Relaxed structures from a DFT study of the reaction O-Al(iBu)2* + H → O-Al(iBu)* + isobutane (ligand's removal by a hydrogen atom; following O-H* + Al(iBu)3 → O-Al(iBu)2* + isobutane; the grafted Al is bonded to one O and one OH of the surface) on α-cristobalite SiO2(101) with 4.9 single silanols per nm²

They can include metastable forms, forms that only their symmetry keeps from distorting, and reference structures, such as a clean host or a free molecule. Many lattices were held, and may come from another functional. Learned potentials proposed many of the starting structures, and made any amorphous part.

A slab (1 Al, 8 C, 33 H, 64 O and 32 Si atoms), relaxed in r2SCAN+rVV10 with the first 40 atoms held:
138
Lattice="12.8567 0 0 -2.0524 12.6918 0 0 0 25" pbc="T T F"
H 7.08 2.814 6
H 3.353 5.987 6
H -0.375 9.16 6
H 8.755 12.333 6
H 1.73 0.184 6.474
H 10.859 3.357 6.474
H 7.132 6.53 6.474
H 3.405 9.703 6.474
O 5.86 1.102 7.332
O 2.133 4.275 7.332
O 11.262 7.448 7.332
O 7.535 10.621 7.332
Si 6.589 2.542 7.355
Si 2.862 5.715 7.355
Si -0.866 8.888 7.355
Si 8.264 12.061 7.355
Si 2.254 0.295 7.843
O 9.267 0.518 7.774
Si 11.383 3.467 7.843
O 5.539 3.691 7.774
Si 7.656 6.64 7.843
O 1.812 6.864 7.774
Si 3.929 9.813 7.843
O 10.941 10.037 7.774
O 0 2.816 7.898
O 9.129 5.989 7.898
O 5.402 9.162 7.898
O 1.675 12.335 7.898
Si 5.232 0.017 8.345
O 2.383 1.84 8.29
Si 1.505 3.19 8.345
O 11.512 5.013 8.29
Si 10.634 6.363 8.345
O 7.785 8.186 8.29
Si 6.907 9.536 8.345
O 4.058 11.358 8.29
O 7.806 2.577 8.414
O 4.078 5.75 8.414
O 0.351 8.923 8.414
O 9.481 12.096 8.414
Si 1.651 8.064 8.85
Si 9.105 1.718 8.857
O 10.407 2.674 8.867
Si 5.379 4.895 8.855
O 6.683 5.849 8.866
O 2.954 9.021 8.865
Si 10.783 11.237 8.857
O -0.776 12.198 8.863
O 5.216 0.669 9.826
O 1.505 3.844 9.816
O 10.641 7.001 9.827
O 6.959 10.194 9.811
O 1.461 7.453 10.331
O 8.907 1.144 10.361
O 5.19 4.352 10.368
O 10.614 10.656 10.356
O 0.023 2.207 11.244
Si 0.81 3.625 11.249
O 5.45 8.53 11.172
Si 6.25 9.936 11.225
Si 4.521 0.459 11.269
O 9.185 5.352 11.267
Si 9.963 6.776 11.27
O 1.655 11.759 11.256
O 5.214 11.146 11.513
O 3.564 1.706 11.632
O -0.206 4.841 11.567
O 8.941 7.988 11.59
Si 9.367 1.351 11.904
Si 5.643 4.585 11.908
Si 1.915 7.729 11.862
Si 11.067 10.888 11.901
O 3.392 7.132 12.146
O 2.035 9.304 12.149
O 10.84 0.765 12.175
O 7.105 3.965 12.185
O -0.332 10.287 12.215
O -1.695 12.464 12.238
O 9.446 2.913 12.293
O 5.772 6.153 12.287
Si 4.934 7.529 12.35
O 5.723 0.452 12.373
Si 12.393 1.15 12.385
O 1.97 3.675 12.37
Si 8.659 4.318 12.41
O 11.118 6.819 12.403
O 7.377 9.971 12.382
Si 1.229 10.687 12.423
Si -0.41 5.954 12.732
Si 8.712 9.117 12.735
Si 4.975 12.257 12.653
O 8.312 0.52 12.837
Si 3.295 2.839 12.766
O 0.863 6.948 12.814
O 9.976 10.118 12.825
O 4.574 3.828 12.855
O -0.21 1.826 13.845
O 5.19 8.314 13.768
O 1.631 11.292 13.834
O 8.91 4.994 13.871
O 4.581 11.373 14.028
H 6.085 8.219 14.132
H 4.932 10.46 14.05
H 0.703 1.79 14.171
O 2.886 2.198 14.196
H 9.823 4.961 14.194
O -0.746 5.225 14.15
O 8.338 8.405 14.153
H -0.316 4.383 14.339
H 8.763 7.566 14.365
H 2.517 8.356 14.597
H 3.54 1.72 14.727
Al 2.866 11.381 15.076
H 5.271 1.23 15.159
H 0.448 9.53 15.357
H 0.293 7.776 15.55
C 2.344 8.492 15.674
C 4.955 0.477 15.906
C 0.842 8.66 15.89
H 7.652 1.06 16.021
H 2.291 6.339 16.021
C 3.116 9.741 16.136
H 3.917 0.722 16.193
H 3.901 7.063 16.187
H 4.191 9.5 16.178
C 2.835 7.225 16.37
H 5.42 12.065 16.525
C 7.307 0.409 16.834
H 5.988 2.836 17
H 0.627 8.796 16.956
C 5.838 0.681 17.15
H 2.848 9.946 17.185
H 2.689 7.305 17.453
H 7.941 0.601 17.705
C 5.672 2.083 17.731
H 3.467 12.65 17.915
H 4.628 2.286 17.986
H 6.275 2.222 18.634

A slab (1 Al, 4 C, 24 H, 64 O and 32 Si atoms, net moment 1 μB), relaxed in r2SCAN+rVV10 with the first 40 atoms held:
125
Lattice="12.8567 0 0 -2.0524 12.6918 0 0 0 25" pbc="T T F"
H 7.08 2.814 6
H 3.353 5.987 6
H -0.375 9.16 6
H 8.755 12.333 6
H 1.73 0.184 6.474
H 10.859 3.357 6.474
H 7.132 6.53 6.474
H 3.405 9.703 6.474
O 5.86 1.102 7.332
O 2.133 4.275 7.332
O 11.262 7.448 7.332
O 7.535 10.621 7.332
Si 6.589 2.542 7.355
Si 2.862 5.715 7.355
Si -0.866 8.888 7.355
Si 8.264 12.061 7.355
Si 2.254 0.295 7.843
O 9.267 0.518 7.774
Si 11.383 3.467 7.843
O 5.539 3.691 7.774
Si 7.656 6.64 7.843
O 1.812 6.864 7.774
Si 3.929 9.813 7.843
O 10.941 10.037 7.774
O 0 2.816 7.898
O 9.129 5.989 7.898
O 5.402 9.162 7.898
O 1.675 12.335 7.898
Si 5.232 0.017 8.345
O 2.383 1.84 8.29
Si 1.505 3.19 8.345
O 11.512 5.013 8.29
Si 10.634 6.363 8.345
O 7.785 8.186 8.29
Si 6.907 9.536 8.345
O 4.058 11.358 8.29
O 7.806 2.577 8.414
O 4.078 5.75 8.414
O 0.351 8.923 8.414
O 9.481 12.096 8.414
Si 9.104 1.722 8.844
O 10.408 2.674 8.865
Si 5.381 4.897 8.851
O 6.682 5.851 8.863
Si 1.649 8.067 8.86
O 2.955 9.018 8.864
Si 10.777 11.238 8.857
O -0.773 12.19 8.864
O 10.638 7.004 9.823
O 6.912 10.193 9.814
O 5.354 0.567 9.866
O 1.509 3.768 9.857
O 8.86 1.153 10.33
O 5.194 4.34 10.351
O 1.441 7.522 10.367
O 10.545 10.688 10.359
Si 4.514 0.375 11.219
O 9.136 5.357 11.226
O 5.382 8.551 11.195
Si 6.188 9.955 11.228
O 1.599 11.706 11.174
O -0.079 2.165 11.251
Si 0.814 3.522 11.294
Si 9.943 6.764 11.255
O 3.641 1.71 11.401
O 5.161 11.181 11.518
O -0.131 4.792 11.621
O 8.926 7.98 11.576
Si 9.281 1.38 11.871
Si 5.608 4.585 11.898
Si 1.862 7.766 11.917
Si 10.975 10.887 11.911
O 10.72 0.707 12.134
O 7.073 3.978 12.199
O 3.336 7.163 12.185
O -0.419 10.268 12.155
O 9.438 2.94 12.252
O 5.714 6.157 12.263
O 1.955 9.331 12.298
O -1.793 12.452 12.319
Si 12.258 1.126 12.391
Si 8.632 4.334 12.389
O 11.098 6.757 12.384
Si 4.886 7.537 12.371
O 7.329 9.957 12.371
Si 1.115 10.716 12.402
O 1.941 3.41 12.457
O 5.514 0.254 12.576
Si 3.366 2.673 12.697
Si 8.651 9.09 12.728
O 8.137 0.666 12.77
O 4.516 3.814 12.8
Si -0.422 5.917 12.751
O 0.812 6.956 12.847
O 9.908 10.098 12.838
Si 4.963 12.207 12.752
O 12.401 1.857 13.841
O 8.905 5.027 13.839
O 5.143 8.276 13.806
O 1.375 11.491 13.771
O 3.381 1.713 13.973
H 6.056 8.251 14.133
O 8.273 8.345 14.128
H 9.822 4.996 14.153
O -0.78 5.186 14.163
H 4.834 10.461 14.154
O 4.925 11.426 14.158
H -0.438 4.293 14.297
H 8.632 7.462 14.278
Al 4.223 0.226 14.352
H 0.279 1.577 14.412
H 6.312 2.234 14.476
H 1.681 1.308 15.342
H 7.506 1.426 15.509
C 6.684 2.151 15.505
H 7.098 3.129 15.77
C 5.038 0.33 16.109
H 3.77 12.27 16.246
H 4.763 2.448 16.389
C 5.584 1.722 16.472
H 4.242 0.058 16.821
C 6.101 1.756 17.909
H 6.932 1.052 18.03
H 6.462 2.752 18.183
H 5.32 1.471 18.619

A slab (1 Al, 4 C, 24 H, 64 O and 32 Si atoms, net moment 1 μB), relaxed in r2SCAN+rVV10 with the first 40 atoms held:
125
Lattice="12.8567 0 0 -2.0524 12.6918 0 0 0 25" pbc="T T F"
H 7.08 2.814 6
H 3.353 5.987 6
H -0.375 9.16 6
H 8.755 12.333 6
H 1.73 0.184 6.474
H 10.859 3.357 6.474
H 7.132 6.53 6.474
H 3.405 9.703 6.474
O 5.86 1.102 7.332
O 2.133 4.275 7.332
O 11.262 7.448 7.332
O 7.535 10.621 7.332
Si 6.589 2.542 7.355
Si 2.862 5.715 7.355
Si -0.866 8.888 7.355
Si 8.264 12.061 7.355
Si 2.254 0.295 7.843
O 9.267 0.518 7.774
Si 11.383 3.467 7.843
O 5.539 3.691 7.774
Si 7.656 6.64 7.843
O 1.812 6.864 7.774
Si 3.929 9.813 7.843
O 10.941 10.037 7.774
O 0 2.816 7.898
O 9.129 5.989 7.898
O 5.402 9.162 7.898
O 1.675 12.335 7.898
Si 5.232 0.017 8.345
O 2.383 1.84 8.29
Si 1.505 3.19 8.345
O 11.512 5.013 8.29
Si 10.634 6.363 8.345
O 7.785 8.186 8.29
Si 6.907 9.536 8.345
O 4.058 11.358 8.29
O 7.806 2.577 8.414
O 4.078 5.75 8.414
O 0.351 8.923 8.414
O 9.481 12.096 8.414
Si 9.102 1.721 8.846
Si 5.381 4.897 8.849
O 10.407 2.672 8.864
O 6.681 5.852 8.862
Si 1.649 8.067 8.859
O 2.955 9.018 8.862
Si 10.777 11.237 8.858
O -0.773 12.19 8.862
O 10.638 7.005 9.822
O 6.924 10.197 9.81
O 5.353 0.57 9.864
O 1.509 3.764 9.858
O 8.851 1.155 10.333
O 5.195 4.343 10.349
O 1.437 7.528 10.367
O 10.556 10.688 10.361
Si 4.509 0.385 11.215
O -0.095 2.172 11.245
O 9.128 5.365 11.226
O 5.373 8.566 11.18
Si 6.189 9.963 11.217
O 1.593 11.717 11.177
Si 0.808 3.522 11.294
Si 9.939 6.77 11.253
O 3.646 1.724 11.399
O 5.169 11.199 11.489
O -0.128 4.8 11.618
O 8.925 7.988 11.569
Si 9.269 1.384 11.875
Si 5.6 4.601 11.895
Si 1.857 7.777 11.917
Si 10.974 10.897 11.916
O 10.707 0.712 12.136
O 7.063 3.993 12.205
O 5.711 6.175 12.249
O 3.332 7.177 12.182
O -0.419 10.288 12.181
O 9.422 2.946 12.251
O 1.95 9.343 12.297
O -1.803 12.465 12.314
Si 12.245 1.137 12.392
Si 8.623 4.344 12.39
O 11.095 6.76 12.382
Si 4.881 7.553 12.36
O 7.323 9.96 12.367
Si 1.119 10.732 12.416
O 1.927 3.397 12.464
O 5.517 0.263 12.57
Si 3.365 2.681 12.699
Si -0.424 5.922 12.749
Si 8.648 9.096 12.723
Si 4.962 12.201 12.739
O 8.129 0.668 12.783
O 4.496 3.842 12.791
O 0.806 6.967 12.845
O 9.902 10.106 12.836
O 12.376 1.869 13.841
O 8.903 5.036 13.839
O 5.143 8.298 13.791
O 1.405 11.51 13.777
O 3.407 1.716 13.973
H 6.056 8.27 14.12
O 8.268 8.35 14.121
H 4.813 10.418 14.098
O 4.899 11.384 14.123
H 9.819 5 14.155
O -0.78 5.19 14.161
Al 4.294 0.241 14.326
H -0.452 4.291 14.287
H 8.631 7.47 14.277
H 0.287 1.644 14.395
H 6.183 2.472 14.424
H 1.7 1.554 15.262
C 6.379 2.538 15.5
H 7.312 0.621 15.608
H 7.291 3.13 15.626
H 5.549 3.097 15.947
C 5.225 0.331 16.03
C 6.519 1.16 16.141
H 3.357 12.01 16.41
H 4.481 0.775 16.715
C 6.963 1.296 17.596
H 7.912 1.837 17.674
H 7.091 0.316 18.065
H 6.215 1.849 18.175

A slab (1 Al, 4 C, 24 H, 64 O and 32 Si atoms, net moment 1 μB), relaxed in r2SCAN+rVV10 with the first 40 atoms held:
125
Lattice="12.8567 0 0 -2.0524 12.6918 0 0 0 25" pbc="T T F"
H 7.08 2.814 6
H 3.353 5.987 6
H -0.375 9.16 6
H 8.755 12.333 6
H 1.73 0.184 6.474
H 10.859 3.357 6.474
H 7.132 6.53 6.474
H 3.405 9.703 6.474
O 5.86 1.102 7.332
O 2.133 4.275 7.332
O 11.262 7.448 7.332
O 7.535 10.621 7.332
Si 6.589 2.542 7.355
Si 2.862 5.715 7.355
Si -0.866 8.888 7.355
Si 8.264 12.061 7.355
Si 2.254 0.295 7.843
O 9.267 0.518 7.774
Si 11.383 3.467 7.843
O 5.539 3.691 7.774
Si 7.656 6.64 7.843
O 1.812 6.864 7.774
Si 3.929 9.813 7.843
O 10.941 10.037 7.774
O 0 2.816 7.898
O 9.129 5.989 7.898
O 5.402 9.162 7.898
O 1.675 12.335 7.898
Si 5.232 0.017 8.345
O 2.383 1.84 8.29
Si 1.505 3.19 8.345
O 11.512 5.013 8.29
Si 10.634 6.363 8.345
O 7.785 8.186 8.29
Si 6.907 9.536 8.345
O 4.058 11.358 8.29
O 7.806 2.577 8.414
O 4.078 5.75 8.414
O 0.351 8.923 8.414
O 9.481 12.096 8.414
Si 9.104 1.721 8.845
O 10.408 2.673 8.865
Si 5.381 4.897 8.851
O 6.681 5.852 8.863
Si 1.649 8.067 8.86
O 2.955 9.019 8.864
Si 10.777 11.237 8.858
O -0.773 12.19 8.863
O 10.639 7.009 9.821
O 6.916 10.193 9.813
O 5.355 0.57 9.864
O 1.508 3.767 9.858
O 8.863 1.154 10.334
O 5.196 4.341 10.351
O 1.44 7.524 10.367
O 10.548 10.688 10.36
Si 4.511 0.382 11.215
O 9.129 5.37 11.222
O 5.373 8.566 11.197
Si 6.188 9.965 11.226
O 1.595 11.714 11.175
O -0.083 2.171 11.258
Si 0.813 3.526 11.297
Si 9.94 6.775 11.252
O 3.642 1.718 11.399
O 5.17 11.201 11.506
O -0.127 4.8 11.623
O 8.927 7.993 11.572
Si 9.277 1.392 11.876
Si 5.606 4.593 11.898
Si 1.86 7.773 11.918
Si 10.973 10.895 11.912
O 10.713 0.719 12.152
O 9.435 2.954 12.246
O 7.07 3.989 12.207
O 3.332 7.171 12.19
O -0.421 10.28 12.166
O 5.71 6.166 12.257
O 1.952 9.339 12.295
O -1.798 12.462 12.313
Si 12.253 1.134 12.401
Si 8.629 4.348 12.386
O 11.096 6.764 12.38
Si 4.883 7.546 12.371
O 7.326 9.966 12.372
Si 1.115 10.725 12.407
O 1.938 3.408 12.461
O 5.513 0.26 12.573
Si 3.368 2.676 12.699
Si 8.649 9.099 12.727
Si 4.966 12.215 12.748
O 8.126 0.688 12.78
O 4.512 3.824 12.799
Si -0.425 5.926 12.75
O 0.809 6.966 12.849
O 9.905 10.108 12.84
O 8.908 5.041 13.835
O 5.143 8.281 13.807
O 1.387 11.499 13.774
O 12.384 1.855 13.855
O 3.389 1.71 13.971
H 9.827 5.014 14.145
H 6.056 8.253 14.134
O 8.27 8.351 14.124
H 4.841 10.456 14.137
O 4.92 11.422 14.146
O -0.788 5.199 14.163
Al 4.268 0.231 14.32
H -0.453 4.304 14.299
H 8.635 7.47 14.277
H 0.333 1.7 14.378
H 1.713 1.926 15.338
H 6.194 0.925 15.783
C 5.257 0.383 15.981
H 3.52 12.09 16.349
H 2.558 0.128 16.632
H 4.119 2.077 16.683
C 4.463 1.111 17.079
C 3.233 0.301 17.48
H 1.48 12.01 17.863
H 6.205 1.996 18.033
H 2.654 0.805 18.259
C 5.335 1.391 18.302
H 5.701 0.452 18.732
H 4.778 1.923 19.08

A slab (1 Al, 8 C, 34 H, 64 O and 32 Si atoms, net moment 1 μB), relaxed in r2SCAN+rVV10 with the first 40 atoms held:
139
Lattice="12.8567 0 0 -2.0524 12.6918 0 0 0 25" pbc="T T F"
H 7.08 2.814 6
H 3.353 5.987 6
H -0.375 9.16 6
H 8.755 12.333 6
H 1.73 0.184 6.474
H 10.859 3.357 6.474
H 7.132 6.53 6.474
H 3.405 9.703 6.474
O 5.86 1.102 7.332
O 2.133 4.275 7.332
O 11.262 7.448 7.332
O 7.535 10.621 7.332
Si 6.589 2.542 7.355
Si 2.862 5.715 7.355
Si -0.866 8.888 7.355
Si 8.264 12.061 7.355
Si 2.254 0.294 7.843
O 9.266 0.518 7.774
Si 11.383 3.467 7.843
O 5.539 3.691 7.774
Si 7.656 6.64 7.843
O 1.812 6.864 7.774
Si 3.929 9.813 7.843
O 10.942 10.037 7.774
O 0 2.816 7.898
O 9.129 5.989 7.898
O 5.402 9.162 7.898
O 1.675 12.335 7.898
Si 5.232 0.017 8.345
O 2.383 1.84 8.29
Si 1.505 3.19 8.345
O 11.512 5.013 8.29
Si 10.634 6.363 8.345
O 7.785 8.186 8.29
Si 6.907 9.536 8.345
O 4.058 11.358 8.29
O 7.806 2.577 8.414
O 4.078 5.75 8.414
O 0.351 8.923 8.414
O 9.48 12.096 8.414
Si 9.106 1.718 8.857
O 10.408 2.674 8.868
Si 5.379 4.894 8.855
O 6.682 5.848 8.865
Si 1.651 8.063 8.851
O 2.953 9.021 8.865
Si 10.783 11.236 8.859
O -0.777 12.199 8.863
O 5.217 0.663 9.829
O 1.507 3.846 9.815
O 10.644 7.002 9.826
O 6.951 10.192 9.815
O 1.459 7.456 10.334
O 8.912 1.145 10.361
O 5.192 4.339 10.362
O 10.621 10.655 10.358
O 0.033 2.202 11.241
Si 0.816 3.622 11.249
O 5.452 8.526 11.18
Si 6.251 9.932 11.235
Si 4.524 0.452 11.272
O 9.189 5.354 11.263
Si 9.968 6.777 11.269
O 1.667 11.747 11.269
O 5.219 11.143 11.541
O 3.561 1.696 11.631
O -0.203 4.834 11.57
O 8.948 7.99 11.589
Si 9.378 1.356 11.901
Si 5.654 4.571 11.899
Si 1.922 7.717 11.865
Si 11.073 10.884 11.903
O 3.398 7.113 12.136
O 10.849 0.763 12.17
O 7.115 3.95 12.17
O 2.042 9.289 12.169
O -0.326 10.282 12.221
O -1.685 12.462 12.24
O 9.466 2.918 12.286
O 5.784 6.14 12.269
Si 4.941 7.513 12.348
O 5.724 0.455 12.379
Si 12.402 1.147 12.384
O 1.978 3.673 12.368
Si 8.666 4.316 12.403
O 11.124 6.816 12.403
O 7.382 9.964 12.391
Si 1.237 10.674 12.433
Si -0.406 5.948 12.735
Si 8.719 9.112 12.741
Si 4.983 12.272 12.663
O 8.32 0.535 12.837
Si 3.302 2.834 12.763
O 0.87 6.938 12.82
O 9.98 10.117 12.827
O 4.586 3.815 12.85
O -0.204 1.826 13.843
O 5.186 8.272 13.775
O 1.634 11.276 13.848
O 8.908 4.991 13.866
O 4.591 11.43 14.064
H 0.708 1.788 14.171
O 2.893 2.196 14.195
H 9.82 4.961 14.192
O -0.745 5.22 14.152
H 6.073 8.182 14.157
O 8.361 8.392 14.157
H 5.019 10.558 14.167
H -0.328 4.368 14.331
H 8.775 7.544 14.351
H 3.547 1.726 14.731
H 2.659 8.314 14.658
Al 2.864 11.404 15.085
H 5.274 1.25 15.25
H 0.531 9.382 15.393
H 0.485 7.631 15.653
C 2.488 8.47 15.731
C 4.911 0.478 15.956
C 0.978 8.559 15.958
H 4.297 9.615 16.137
C 3.171 9.775 16.149
H 3.863 0.726 16.197
H 7.62 0.956 16.24
H 2.573 6.333 16.153
H 4.134 7.163 16.281
H 5.708 9.422 16.3
C 3.061 7.262 16.467
H 5.298 11.962 16.707
C 7.202 0.308 17.02
H 0.762 8.72 17.02
H 5.97 2.78 17.155
H 2.968 9.958 17.217
C 5.728 0.63 17.251
H 2.914 7.372 17.547
C 5.577 2.028 17.848
H 7.789 0.463 17.93
H 4.526 2.265 18.036
H 3.285 12.599 17.982
H 6.12 2.126 18.793

A slab (1 Al, 8 C, 34 H, 64 O and 32 Si atoms, net moment 1 μB), relaxed in r2SCAN+rVV10 with the first 40 atoms held:
139
Lattice="12.8567 0 0 -2.0524 12.6918 0 0 0 25" pbc="T T F"
H 7.08 2.814 6
H 3.353 5.987 6
H -0.375 9.16 6
H 8.755 12.333 6
H 1.73 0.184 6.474
H 10.859 3.357 6.474
H 7.132 6.53 6.474
H 3.405 9.703 6.474
O 5.86 1.102 7.332
O 2.133 4.275 7.332
O 11.262 7.448 7.332
O 7.535 10.621 7.332
Si 6.589 2.542 7.355
Si 2.862 5.715 7.355
Si -0.866 8.888 7.355
Si 8.264 12.061 7.355
Si 2.254 0.294 7.843
O 9.266 0.518 7.774
Si 11.383 3.467 7.843
O 5.539 3.691 7.774
Si 7.656 6.64 7.843
O 1.812 6.864 7.774
Si 3.929 9.813 7.843
O 10.942 10.037 7.774
O 0 2.816 7.898
O 9.129 5.989 7.898
O 5.402 9.162 7.898
O 1.675 12.335 7.898
Si 5.232 0.017 8.345
O 2.383 1.84 8.29
Si 1.505 3.19 8.345
O 11.512 5.013 8.29
Si 10.634 6.363 8.345
O 7.785 8.186 8.29
Si 6.907 9.536 8.345
O 4.058 11.358 8.29
O 7.806 2.577 8.414
O 4.078 5.75 8.414
O 0.351 8.923 8.414
O 9.48 12.096 8.414
Si 1.644 8.064 8.847
Si 9.106 1.718 8.859
O 10.408 2.673 8.868
Si 5.378 4.895 8.858
O 6.683 5.846 8.865
O 2.954 9.014 8.867
Si 10.785 11.238 8.855
O -0.776 12.201 8.861
O 5.231 0.665 9.828
O 1.519 3.85 9.81
O 10.639 7 9.826
O 6.983 10.166 9.826
O 1.391 7.468 10.324
O 8.912 1.15 10.368
O 5.184 4.363 10.374
O 10.631 10.657 10.352
O 0.043 2.184 11.209
Si 0.828 3.602 11.24
O 5.511 8.484 11.201
O 1.733 11.684 11.235
Si 4.556 0.409 11.272
O 9.215 5.33 11.265
Si 9.983 6.761 11.278
Si 6.317 9.887 11.259
O 5.271 11.094 11.548
O -0.192 4.804 11.576
O 8.963 7.965 11.623
O 3.569 1.625 11.661
Si 1.904 7.676 11.843
Si 9.386 1.344 11.909
Si 5.642 4.564 11.918
Si -1.753 10.89 11.889
O 3.379 7.029 11.986
O 10.864 0.76 12.159
O 7.113 3.954 12.159
O 2.063 9.234 12.209
O -0.293 10.276 12.185
O -1.65 12.467 12.227
O 9.453 2.902 12.317
Si 4.887 7.492 12.319
O 5.76 0.405 12.374
Si 12.42 1.142 12.365
O 1.994 3.631 12.354
Si 8.664 4.31 12.407
O 5.74 6.121 12.357
O 11.153 6.796 12.393
O 7.427 9.908 12.428
Si 1.271 10.639 12.412
Si -0.397 5.913 12.744
Si 5.02 12.222 12.661
O 8.344 0.498 12.846
Si 3.306 2.786 12.767
O 0.889 6.893 12.833
Si 8.794 9.09 12.789
O 10.014 10.146 12.818
O 4.595 3.758 12.853
O 4.995 8.354 13.708
O -0.187 1.837 13.818
O 1.663 11.275 13.815
O 8.867 5.004 13.866
H 4.957 10.419 14.032
O 4.618 11.341 14.048
H 0.726 1.803 14.145
O 2.875 2.172 14.204
H 9.778 5.057 14.191
O -0.742 5.178 14.154
O 8.691 8.411 14.25
H -0.388 4.291 14.296
H 8.453 7.479 14.298
H 4.507 7.988 14.473
H 3.514 1.68 14.737
Al 2.906 11.405 15.032
H 5.263 1.263 15.185
H 3.311 7.55 15.474
H 3.088 8.892 15.605
H 0.315 10.199 15.797
C 4.96 0.479 15.905
H 0.656 8.47 15.904
H 7.619 1.202 16.075
H 3.912 0.684 16.187
C 3.05 9.845 16.237
C 0.576 9.394 16.49
H 5.479 12.176 16.481
C 7.306 0.49 16.848
H 4.005 9.848 16.784
H 5.847 2.829 17.122
C 5.823 0.664 17.164
H -0.254 9.269 17.191
C 1.889 9.667 17.223
H 7.924 0.667 17.732
H 2.27 7.604 17.744
C 5.577 2.024 17.814
H 1.778 10.615 17.776
H 3.487 12.579 17.89
H 4.522 2.153 18.077
C 2.165 8.57 18.25
H 6.171 2.151 18.725
H 3.091 8.761 18.8
H 1.349 8.484 18.974

A slab (1 Al, 8 C, 34 H, 64 O and 32 Si atoms, net moment 1 μB), relaxed in r2SCAN+rVV10 with the first 40 atoms held:
139
Lattice="12.8567 0 0 -2.0524 12.6918 0 0 0 25" pbc="T T F"
H 7.08 2.814 6
H 3.353 5.987 6
H -0.375 9.16 6
H 8.755 12.333 6
H 1.73 0.184 6.474
H 10.859 3.357 6.474
H 7.132 6.53 6.474
H 3.405 9.703 6.474
O 5.86 1.102 7.332
O 2.133 4.275 7.332
O 11.262 7.448 7.332
O 7.535 10.621 7.332
Si 6.589 2.542 7.355
Si 2.862 5.715 7.355
Si -0.866 8.888 7.355
Si 8.264 12.061 7.355
Si 2.254 0.294 7.843
O 9.266 0.518 7.774
Si 11.383 3.467 7.843
O 5.539 3.691 7.774
Si 7.656 6.64 7.843
O 1.812 6.864 7.774
Si 3.929 9.813 7.843
O 10.942 10.037 7.774
O 0 2.816 7.898
O 9.129 5.989 7.898
O 5.402 9.162 7.898
O 1.675 12.335 7.898
Si 5.232 0.017 8.345
O 2.383 1.84 8.29
Si 1.505 3.19 8.345
O 11.512 5.013 8.29
Si 10.634 6.363 8.345
O 7.785 8.186 8.29
Si 6.907 9.536 8.345
O 4.058 11.358 8.29
O 7.806 2.577 8.414
O 4.078 5.75 8.414
O 0.351 8.923 8.414
O 9.48 12.096 8.414
Si 1.644 8.062 8.848
Si 9.107 1.719 8.857
O 10.409 2.674 8.867
Si 5.377 4.896 8.859
O 6.683 5.846 8.866
O 2.954 9.013 8.867
Si 10.786 11.238 8.859
O -0.776 12.202 8.861
O 5.205 0.653 9.836
O 1.531 3.863 9.801
O 10.637 7.004 9.825
O 6.981 10.163 9.826
O 1.39 7.458 10.322
O 8.914 1.158 10.366
O 5.18 4.371 10.378
O 10.648 10.671 10.364
O 0.061 2.189 11.191
Si 0.827 3.616 11.221
O 5.47 8.512 11.206
Si 4.552 0.42 11.296
O 9.184 5.354 11.26
Si 9.969 6.777 11.272
Si 6.296 9.905 11.253
O 1.724 11.698 11.307
O -0.215 4.807 11.529
O 5.271 11.132 11.523
O 8.959 7.991 11.609
O 3.574 1.645 11.689
Si 1.882 7.663 11.847
Si 9.39 1.369 11.903
Si 5.632 4.586 11.922
Si -1.759 10.908 11.91
O 3.361 7.026 12.012
O 10.87 0.793 12.154
O 7.099 3.97 12.172
O 2.028 9.219 12.215
O -0.306 10.298 12.246
O 9.449 2.929 12.304
O 1.986 3.667 12.341
Si 4.867 7.509 12.325
O -1.656 12.486 12.251
O 5.772 0.43 12.379
Si 12.425 1.169 12.36
Si 8.65 4.331 12.406
O 5.736 6.147 12.351
O 11.134 6.793 12.393
O 7.401 9.915 12.428
Si 1.267 10.633 12.47
Si -0.423 5.89 12.721
Si 5.033 12.246 12.656
O 8.356 0.524 12.842
Si 3.291 2.822 12.775
O 0.865 6.867 12.828
Si 8.773 9.106 12.783
O 9.988 10.168 12.819
O 4.578 3.798 12.864
O 4.985 8.374 13.711
O -0.186 1.901 13.799
O 8.862 5.022 13.865
O 1.694 11.212 13.89
H 5.02 10.442 14.027
O 4.669 11.358 14.041
H 0.725 1.864 14.137
O -0.774 5.1 14.101
O 2.836 2.237 14.219
H -0.48 4.18 14.172
H 9.774 5.058 14.189
O 8.66 8.412 14.236
H 8.449 7.472 14.274
H 4.533 8.029 14.493
H 3.476 1.761 14.77
H 5.128 1.112 14.862
H 2.643 7.535 14.989
Al 2.962 11.35 15.096
H 7.535 1.524 15.465
H 2.889 5.851 15.471
C 4.981 0.518 15.784
C 2.96 6.889 15.816
H 0.289 7.547 15.877
H 3.938 0.661 16.119
H 4.013 7.084 16.065
H 5.686 3.162 16.273
H 5.639 12.639 16.254
C 7.382 0.985 16.409
H 0.449 5.863 16.373
C 0.614 6.896 16.695
C 5.924 1.085 16.849
C 2.08 7.128 17.039
H 8.051 1.428 17.151
C 5.572 2.539 17.169
H 2.202 8.179 17.336
H 4.536 2.631 17.509
H -0.031 7.087 17.557
H 5.803 0.497 17.768
H 6.222 2.952 17.947
H 2.416 5.184 17.932
C 2.52 6.242 18.199
H 3.566 6.418 18.466
H 1.91 6.422 19.088
